amorphous SiO2 surface with an OH density of 4.1 nm⁻², reaction Ru(dmbd)(CO)3 → Ru(dmbd)(CO)2* + CO (Ru(dmbd)(CO)3 = tricarbonyl(2,3-dimethylbutadiene)ruthenium) at a full inhibitor layer of butylphosphonic acid (bound by BuPO3H2 + OH* → PC4H10O3* + H2O; 3.4 per nm²), less one molecule per cell,, 1.45 nm² cell, gas at 10 Pa
functional: transition-state theory on r2SCAN+rVV10
remark: not checked against measurements; from a constrained structure, not a true saddle; one patch of a glass that a learned potential made; the constraint may raise the top; the slab has a lower form; the true top may be higher; with estimated vibrations
log10 of the prefactor of the reaction from the adsorbed state in s⁻¹ (250 °C): 13.7
log10 of the rate constant of the reaction from the adsorbed state in s⁻¹ (250 °C): -14.3

clean tungsten (110) surface, reaction [C5H4N]* + Hf(NMe2)4 → NMe2* + [C5H4N]Hf(NMe2)3* (Hf(NMe2)4 = tetrakis(dimethylamido)hafnium) at a full inhibitor layer of pyridine (bound by pyridine → C5H4N* + ½ H2; 4.7 per nm²), 1.48 nm² cell, gas at 10 Pa
functional: transition-state theory on r2SCAN+rVV10
remark: not checked against measurements; from a constrained structure, not a true saddle; with estimated vibrations
log10 of the prefactor of the reaction from the adsorbed state in s⁻¹ (250 °C): 8.5
log10 of the rate constant of the reaction from the adsorbed state in s⁻¹ (250 °C): -30.3

clean ruthenium (0001) surface, reaction [C4H9S]* + HfCp2Cl2 → Cl* + [C4H9S]Hf(C5H5)2Cl (HfCp2Cl2 = dichlorobis(cyclopentadienyl)hafnium) at a full inhibitor layer of butanethiol (bound by BuSH → C4H9S* + ½ H2; 5.7 per nm²), 1.57 nm² cell, gas at 10 Pa
functional: transition-state theory on r2SCAN+rVV10
remark: not checked against measurements; from a constrained structure, not a true saddle; with estimated vibrations
log10 of the prefactor of the reaction from the adsorbed state in s⁻¹ (250 °C): 11.6
log10 of the rate constant of the reaction from the adsorbed state in s⁻¹ (250 °C): -60.6